Simulation summary

RPBE ΔSCF on r2SCAN+rVV10 geometries run on bare Mo(110), surface Mo atom (bonded to H and 10 Mo; level with the adsorbate-free surface's top heavy atom; one of 2 alike) beside reacted SiH2(NEt2)2 (split into C8H21N2Si (on Mo) and H (on Mo)), coverage 0.65 per nm² (remark: its lab check passed, but had no case like this; other products may be lower) finished: Mo 3d5/2 core-level binding energy (CLBE, Fermi-level reference, aligned to one measured peak) = 227.66 eV, ΔEB(Mo 3d5/2) relative to the substrate line = -0.24 eV